Computed values

- Fe4NiPt (Cmmm): DFT-r2SCAN (remark: without LO-TO splitting) highest optical phonon frequency at Γ 299 cm^-1
- MgPd2Pt2 (Immm), fixed Pt2Pd2Zn cell: DFT-r2SCAN (remark: without LO-TO splitting) highest optical phonon frequency at Γ 299 cm^-1